Computed values

When the [La(C₂H₄O₇P₂)(H₂O)₅]⁻ anion in water (dodecahedral, singlet, ligand bound by 3 phosphoryl O, protonated at alcohol O; ligand, in any protonation state: 1-hydroxyethane-1,1-diphosphonate) is calculated with ωB97M-V/SMD//B3LYP-D4 with 12 explicit outer waters, the total intrinsic atomic orbital charge on the outer waters is -0.32 e.

We ran ωB97M-V/SMD//B3LYP-D4 with 12 explicit outer waters on aqueous [Hf(C6H4O2)2(OH)2]²⁻ (octahedral, singlet, ligand bound by 4 phenolic O; ligand, in any protonation state: catecholate) and found that its total intrinsic atomic orbital charge on the outer waters is -0.64 e.

When [Fe(C₁₀H₁₂N₂O₈)]²⁻ in aqueous solution (octahedral, quintet, ligand bound by 2 amine N and 4 carboxyl O; ligand, in any protonation state: ethylenediaminetetraacetate) is calculated with ωB97M-V/SMD//B3LYP-D4 with 12 explicit outer waters, the total intrinsic atomic orbital charge on the outer waters is -0.66 e.

When aqueous [Mg(H3SiO4)(OH)(H2O)4] (octahedral, singlet, ligand bound by 1 O, protonated at O ×3; ligand, in any protonation state: silicate) is calculated with ωB97M-V/SMD//B3LYP-D4 with 12 explicit outer waters, the total intrinsic atomic orbital charge on the outer waters is 0.12 e.

We ran ωB97M-V/SMD//B3LYP-D4 with 12 explicit outer waters on [Ge(H₃SiO₄)₂(OH)₄]²⁻ in aqueous solution (octahedral, singlet, ligand bound by 2 O, protonated at O ×6; ligand, in any protonation state: silicate) and found that its total intrinsic atomic orbital charge on the outer waters is -0.36 e.

We ran ωB97M-V/SMD//B3LYP-D4 with 12 explicit outer waters on [MoO(C₆H₄O₂)(C₆H₅O₂)₂] in aqueous solution (octahedral, singlet, ligand bound by 4 phenolic O and 1 phenolic OH, protonated at coordinated phenolic O and phenolic O; ligand, in any protonation state: catecholate) and found that its total intrinsic atomic orbital charge on the outer waters is -0.04 e.

We ran ωB97M-V/SMD//B3LYP-D4 with 12 explicit outer waters on the aqueous species PdI(H₂O)₃⁺ (square planar, S = 0) and found that its total intrinsic atomic orbital charge on the outer waters is 0.43 e.

We ran ωB97M-V/SMD//B3LYP-D4 with 12 explicit outer waters on [RuO₂(C₆H₆O₇)(H₂O)] in aqueous solution (trigonal bipyramidal, triplet, ligand bound by 1 alcohol O and 1 carboxyl O, protonated at carboxyl O ×2; ligand, in any protonation state: citrate) and found that its total intrinsic atomic orbital charge on the outer waters is 0.25 e.

When [VOF(OH)₃]²⁻ in aqueous solution (five-coordinate square pyramid, doublet state) is calculated with ωB97M-V/SMD//B3LYP-D4 with 12 explicit outer waters, the total intrinsic atomic orbital charge on the outer waters is -0.56 e.

We ran ωB97M-V/SMD//B3LYP-D4 with 12 explicit outer waters on In(C₃H₄N₂)₃(H₂O)₃³⁺ (aq) (octahedral, singlet, ligand bound by 3 ring N, protonated at ring N ×3; ligand, in any protonation state: imidazole) and found that its total intrinsic atomic orbital charge on the outer waters is 0.66 e.

We ran ωB97M-V/SMD//B3LYP-D4 with 12 explicit outer waters on the [Cu(C₄H₄O₄)(H₂O)₂]⁻ anion in water (seesaw, singlet, ligand bound by 2 carboxyl O; ligand, in any protonation state: succinate) and found that its total intrinsic atomic orbital charge on the outer waters is -0.32 e.

We ran ωB97M-V/SMD//B3LYP-D4 with 12 explicit outer waters on the [Sb(C₄H₄O₆)(OH)₄]⁻ anion in water (octahedral, singlet, ligand bound by 1 alcohol O and 1 carboxyl O, protonated at alcohol O and carboxyl O; ligand, in any protonation state: L-tartrate) and found that its total intrinsic atomic orbital charge on the outer waters is -0.12 e.

We ran ωB97M-V/SMD//B3LYP-D4 with 12 explicit outer waters on [RuO(C₂O₄)(H₂O)₃] in aqueous solution (octahedral, triplet, ligand bound by 2 carboxyl O; ligand, in any protonation state: oxalate) and found that its total intrinsic atomic orbital charge on the outer waters is 0.22 e.

When aqueous [Fe(C2O4)(OH)(H2O)3]⁻ (octahedral, quintet, ligand bound by 2 carboxyl O; ligand, in any protonation state: oxalate) is calculated with ωB97M-V/SMD//B3LYP-D4 with 12 explicit outer waters, the total intrinsic atomic orbital charge on the outer waters is -0.21 e.

We ran ωB97M-V/SMD//B3LYP-D4 with 12 explicit outer waters on aqueous [Sc(C2HO4)(H2O)5]²⁺ (pentagonal bipyramidal, singlet, ligand bound by 2 carboxyl O, protonated at carboxyl O; ligand, in any protonation state: oxalate) and found that its total intrinsic atomic orbital charge on the outer waters is 0.79 e.